Computed values

When Hg on the In site (Hg_In) in bixbyite In₂O₃ [Ia3̄, No. 206] (charge -1, on the In site with 6 O at 2.13 to 2.23 Å, atom: In with 6 O at 2.12 to 2.21 Å, 3.4 Å from the defect) is calculated with r2SCAN meta-GGA, the ground-state q_Bader(In) is 1.94 e and the In Bader charge variation ΔQ with respect to the perfect lattice is 0.00 e.